First-principles data

| crystal | symmetry | functional | remark | excess enthalpy over a mechanical mixture of Pnma LaGaO3 and Pnma LaAlO3 [meV/atom] |
|---|---|---|---|---|
| triclinic Al3GaLa4O12 | P-1, no. 2 | r²SCAN | doubtful: the cell and its end members may not have kept one structure | 4.051 |